Calculations on Te substituting for As (Te_As) in InAs (charge state +1) with GGA-PBEsol (remark: the host's gap nearly or wholly closes in this functional) yield a Te–In stretching force constant for the 4 nearest In neighbors of 3.3 eV/Å².